DFT results

Calculations on SrSiN2 (P21/c, monoclinic) with an optimally tuned hybrid (PBE-based) yield an optimally tuned short-range exact-exchange fraction of 24.5 % and a mean-square spread of the Wannier orbital chosen for optimal tuning of 1.84 Å².